Simulation summary

Al₄Pd₃Mn (P4/mmm, #123)
functional: MACE-MPA-0 (machine-learned potential)
volume: 14.0 Å³/atom

CoMoNb₂(110) surface (Fm-3m, #225), 4.4-Å-thick slab
functional: DFT-HSE06
theoretical band gap: 0.00 eV

NiPd₄Fe₃ (C2/m, #12)
functional: DFT-PBEsol
density of states within about 0.4 eV of the Fermi level: 0.857 states/eV per atom
spin polarisation near the Fermi level: -57.57 %
largest spin moment on one atom: 3.166 μB

CoFeTaTi (F-43m, #216), neutral tantalum antisite on the cobalt site, calculated in a cell of 32 atoms
functional: DFT-PBEsol
density of states within about 0.4 eV of the Fermi level: 0.901 states/eV per atom
spin polarisation near the Fermi level: 19.55 %
largest spin moment on one atom: 1.019 μB

AgCo₄Ir₃ (P2/m, #10), iron at the cobalt position (site 1 of 3), 1 in every 16 substituted
functional: MACE-MPA-0 (machine-learned potential)
substitution energy: -0.23 eV

CuZr₄C₂N (R-3m, #166)
functional: MACE-MPA-0 (machine-learned potential)
lowest optical phonon at the zone centre (negative if imaginary): 85.50 cm⁻¹

SnZn₂Se₂S₂ (P2, #3)
functional: PET-MAD-S 1.6 (machine-learned potential)
shear modulus (Hill average): 25.89 GPa
Young's modulus (Hill average): 65.33 GPa
highest zone-centre vibration of the computed cell: 320.0 cm⁻¹
energy of mixing from Zn2SnSe4 and Zn2SnS4 in the P-42m structure: 4.086 meV/atom
Poisson's ratio (Hill average): 0.262
longitudinal speed of sound in a polycrystal: 4.147 km/s

Rh₂Ti₂Y (I4/mmm, #139)
functional: DFT-HSE06
remark: doubtful: it includes the strain energy of another functional's geometry
formation energy: -0.81 eV/atom

MgY6Ru5 (Immm), (001) surface, 21.6 Å film
functional: DFT-HSE06
remark: doubtful: it includes the strain energy of another functional's geometry
surface energy: 1.72 J/m2

C15b Ni₄LaMg, neutral missing lanthanum atom, 24-atom host supercell, chemical potentials taken from the elemental phases
functional: DFT-PBEsol
formation energy: 2.79 eV

Pt₃Yb (Pm-3m, #221), iron at the platinum position, 1 in every 24 substituted
functional: r²SCAN+SOC
remark: 4f moments left out
density of states within about 0.4 eV of the Fermi level: 0.699 states/eV per atom
net spin moment of the cell: 4.536 μB
largest spin moment on one atom: 3.349 μB
largest orbital moment on one atom, in size: 0.076 μB

AlTaZrC (P6₃mc, #186)
functional: DFT (LDA)
density of states within about 0.4 eV of the Fermi level: 0.331 states/eV per atom

La2ScInO6 (P21/c)
functional: MACE-MPA-0 (machine-learned potential)
lowest optical phonon at the zone centre (negative if imaginary): 81.69 cm⁻¹

MoTaTi₂Si₄ (Pmm2, #25), neutral molybdenum antisite on the titanium site (next to 4 Mo, 6 Si and 2 Ti), 32-atom host supercell, chemical potentials taken from the elemental phases
functional: WC
remark: doubtful: it includes the strain energy of another functional's geometry
formation energy: 0.98 eV

GaZn₂LiSe₄ (I-42m, #121), neutral missing selenium atom, calculated in a cell of 40 atoms
functional: r²SCAN+D4
theoretical widest gap near the Fermi level: 2.307 eV
theoretical gap between filled and empty levels: 2.307 eV

LaYCo2 (Amm2), (010) surface, 6.0 Å film
functional: DFT-PBEsol
work function: 3.21 eV

Ni₃Co₂Fe₃ (P4mm, #99)
functional: DFT-PBEsol
density of states within about 0.2 eV of the Fermi level: 1.090 states/eV per atom
spin polarisation near the Fermi level: -56.80 %
shear modulus (Hill average): 68.74 GPa
Young's modulus (Hill average): 185.7 GPa
elastic constant C11: 372.5 GPa
elastic constant C12: 99.94 GPa

NbW2MoSe8 (Cm)
functional: r²SCAN+D3(BJ)
lattice constant a: 26.49 Å
lattice constant b: 3.342 Å
lattice constant c: 5.786 Å

GaZnAu₄Sc₂(11-20) surface (R-3m, #166), 9.2-Å-thick slab
functional: DFT-r2SCAN
surface energy: 1.05 J/m2

Pd7Cu4Ga (P-3m1)
functional: DFT-r2SCAN
remark: doubtful: the average over energy may be far from the value at the Fermi level itself, and can even change the other way
density of states within about 0.4 eV of the Fermi level: 0.566 states/eV per atom

Pt₆IrFe(100) surface (I4/mmm, #139), 9.6-Å-thick slab
functional: DFT (LDA)
density of states within about 0.2 eV of the Fermi level: 1.158 states/eV per atom
spin polarisation near the Fermi level: 12.19 %
largest spin moment on one atom: 3.289 μB

Mo₃TaTi(010) surface (Fmm2, #42), 9.1-Å-thick slab
functional: EAM (force field)
surface energy: 1.99 J/m2

AsSeBr (P21/m)
functional: BEEF-vdW
volume: 30.0 Å³/atom

AlCrTaC, (10-10) film, thickness ≈ 8 Å, indices referred to the ordered cell, Si substituted for the outermost Al
functional: DFT-PBEsol
spin polarisation near the Fermi level: -9.59 %